Calculated properties

At the DFT-r2SCAN level, Sc8N5 (space group R-3m) shows a density of 3.77 g/cm³, an energy above competing phases of 28 meV/atom, a cohesive energy of 5.99 eV/atom and a states at Fermi level of 0.48 per eV per atom.
According to GW (G0W0 from r²SCAN), K4(CO3)2·3H2O (space group C2/c) has a calculated band gap of 7.8 eV.
According to DFT-r2SCAN, Mo2Si(211) (space group I4/mcm) has a surface energy of 2.5 J/m².
At the r²SCAN+rVV10 level, K2Ga4O7(10-2) (space group P21/c) shows a semilocal ionisation energy of 6.83 eV and a semilocal electron affinity of 3.59 eV.
At the r²SCAN+rVV10 level, AgInGeSe4 (space group I-4) shows a shear modulus of 18 GPa and a Young's modulus of 47 GPa.
According to DFT-r2SCAN, Ga3AlP4(110) (space group I-42m) has a surface energy of 0.9 J/m².
According to DFT-r2SCAN, Y18Cu6ZrSi5S42(10-11) (space group R3) has a surface energy of 0.8 J/m².
According to DFT-HSE06, Mg2Ge3O8 (space group C2/m) has a calculated least direct gap of 5.55 eV.
According to DFT-r2SCAN, Ba4Bi2O (space group I4mm) has a density of 6.16 g/cm³, an energy above competing phases of -62 meV/atom and a cohesive energy of 3.93 eV/atom.
According to r²SCAN+D4, NbTe5(041) (space group Cmcm) has a work function of 4.4 eV.
At the r²SCAN+rVV10, averaged at 300 K level, Zn2SiO4-III (space group Pnma) shows a mean hole mass of 1.97 mₑ.
According to DFT-r2SCAN, HfIrSi (space group Pnma) has an elongation of the equilibrium shape of 1, a flatness of the equilibrium shape of 1.04, a share of the equilibrium shape on its main form of face of 31.7 %, a mean surface energy of the equilibrium shape of 2.26 J/m², a formation energy of a 5 nm particle of -0.883 eV per atom and a sphericity of the equilibrium shape of 0.96.
At the DFT-r2SCAN level, Tm2Ni2Pb (space group Cmmm) shows a density of 11.08 g/cm³, an energy above competing phases of -15 meV/atom and a states at Fermi level of 0.56 per eV per atom.
According to DFT-r2SCAN, Y15WPt16P16 (space group Fmm2) has a density of 9.49 g/cm³.
At the DFT-PBEsol level, Zr4AlN2(023) (space group Cmcm) shows a surface energy of 2.0 J/m².
At the DFT-r2SCAN level, Ta8Au(210) (space group I4/mmm) shows a surface energy of 2.7 J/m².